Formula & Space group & Theory & Remark & Energy of formation [eV per atom] \\
\hline
CaInBr6 & Fm-3m & DFT (LDA) & - & -1.31 \\
Sc$_2$Sr$_3$O$_6$ & I4/mmm & DFT (LDA) & doubtful: it includes the strain energy of another functional's geometry & -3.47 \\